DFT results

## a single Mo adatom at a B step (with a triangular microfacet) of Pt(111)
transition-state theory on r2SCAN+rVV10 with PBEsol's prefactor results
remark: this method missed its lab check on barriers; the adatom is metastable, as it's lower once it enters or rearranges the surface; the slab's magnetism may be an artefact; the prefactor is assumed, and may be tenfold off
exchange rate per path for step descent at 25 °C: 6.6e+09 s⁻¹
exchange rate per path for step descent at 100 °C: 2.5e+10 s⁻¹
exchange rate per path for step descent at 250 °C: 1.2e+11 s⁻¹

## single W adatom at a close-packed step of Mo(110)
transition-state theory on PBEsol with r2SCAN+rVV10's prefactor results
remark: the same calculation in r2SCAN+rVV10 missed its lab check on barriers; the prefactor is assumed, and may be tenfold off
exchange rate per path for step descent at 25 °C: 93 s⁻¹
exchange rate per path for step descent at 100 °C: 10000 s⁻¹
exchange rate per path for step descent at 250 °C: 2.3e+06 s⁻¹
exchange rate per path for step descent at 400 °C: 4.5e+07 s⁻¹

## single Ir adatom at a B-type step on Ir(111) with Ag in every other edge site
transition-state theory on RPBE with r2SCAN+rVV10's prefactor results
remark: the same calculation in r2SCAN+rVV10 missed its lab check on barriers; the adatom is metastable, as it's lower once it enters or rearranges the surface; the added element's arrangement is assumed; the prefactor is assumed, and may be tenfold off
exchange rate per path for step descent at 25 °C: 1200 s⁻¹
exchange rate per path for step descent at 100 °C: 87000 s⁻¹
exchange rate per path for step descent at 250 °C: 1.2e+07 s⁻¹
exchange rate per path for step descent at 400 °C: 1.8e+08 s⁻¹

## a single Cu adatom at an A step (with a square microfacet), with Ru in every second site of its edge, of Cu(111)
transition-state theory on PBEsol results
remark: the same calculation in r2SCAN+rVV10 missed its lab check on barriers; the added element's arrangement is assumed; the prefactor is assumed, and may be tenfold off; only a scale, as the barrier is under 3 kT
exchange rate per path for step descent at 400 °C: 1.6e+11 s⁻¹

## isolated Rh adatom at an Cu-alloyed A-type step edge on Rh(111) (Cu in alternate edge sites)
transition-state theory on RPBE with PBEsol's prefactor results
remark: the same calculation in r2SCAN+rVV10 missed its lab check on barriers; the added element's arrangement is assumed; the prefactor is assumed, and may be tenfold off
exchange rate per path for step descent at 25 °C: 1.1e+06 s⁻¹
exchange rate per path for step descent at 100 °C: 2.1e+07 s⁻¹
exchange rate per path for step descent at 250 °C: 5.9e+08 s⁻¹
exchange rate per path for step descent at 400 °C: 3.8e+09 s⁻¹

## isolated Ir adatom on Co(0001) at an A step (square microfacet)
transition-state theory on RPBE results
remark: the same calculation in r2SCAN+rVV10 missed its lab check on barriers; the prefactor is assumed, and may be tenfold off
exchange rate per path for step descent at 25 °C: 7.2e+09 s⁻¹
exchange rate per path for step descent at 100 °C: 2.2e+10 s⁻¹
exchange rate per path for step descent at 250 °C: 7.8e+10 s⁻¹

## single Cu adatom at a close-packed step of Ta(110)
transition-state theory on RPBE with PBEsol's prefactor results
remark: the same calculation in r2SCAN+rVV10 missed its lab check on barriers; the prefactor is assumed, and may be tenfold off
exchange rate per path for step descent at 25 °C: 6e-06 s⁻¹
exchange rate per path for step descent at 100 °C: 0.018 s⁻¹
exchange rate per path for step descent at 250 °C: 170 s⁻¹
exchange rate per path for step descent at 400 °C: 28000 s⁻¹

## single Ag adatom at an A-type step on Ag(111)
transition-state theory on RPBE with r2SCAN+rVV10's prefactor results
remark: the same calculation in r2SCAN+rVV10 missed its lab check on barriers; the prefactor is assumed, and may be tenfold off
exchange rate per path for step descent at 25 °C: 8.1e+06 s⁻¹
exchange rate per path for step descent at 100 °C: 9e+07 s⁻¹
exchange rate per path for step descent at 250 °C: 1.4e+09 s⁻¹
exchange rate per path for step descent at 400 °C: 6.4e+09 s⁻¹

## single Ru adatom at an A-type step on Ru(0001)
transition-state theory on PBEsol results
remark: the same calculation in r2SCAN+rVV10 missed its lab check on barriers; the prefactor is assumed, and may be tenfold off
exchange rate per path for step descent at 25 °C: 300 s⁻¹
exchange rate per path for step descent at 100 °C: 31000 s⁻¹
exchange rate per path for step descent at 250 °C: 6.4e+06 s⁻¹
exchange rate per path for step descent at 400 °C: 1.2e+08 s⁻¹